First-principles data

| Compound | Symmetry | expt. | Functional | Computed minimum direct band gap [eV] |
|---|---|---|---|---|
| orthorhombic caesium dihydrogen arsenate | - | - | hybrid DFT (HSE06) | 6.06 |
| RbNbO$_2$ | P6$_3$/mmc | - | hybrid DFT (HSE06) | 2.19 |
| Tl2O | P-3m1 | - | hybrid DFT (HSE06) | 1.22 |
| RaB$_2$S$_4$ | I4 | - | hybrid DFT (HSE06) | 4.06 |
| ScGe$_2$Cl$_6$F | P$\bar{6}$m2 | - | hybrid DFT (HSE06) | 1.80 |
| Mg$_4$AlPS$_4$ | I$\bar{4}$ | - | hybrid DFT (HSE06) | 3.45 |
| Th2(CN2)N2 | P63/mmc | - | hybrid DFT (HSE06) | 3.13 |
| K3Sb | P63/mmc | band gap 1.1 eV (α) | hybrid DFT (HSE06) | 0.98 |